First-principles data

[HSE06] palladium silver sulfide (Pd2AgS4) [P2/m]: calculated lowest direct bandgap = 0.990 eV